First-principles data

MgZn5O6 [Cm] by rigid-ion Morse (force field) -> volume 11.7 A^3/atom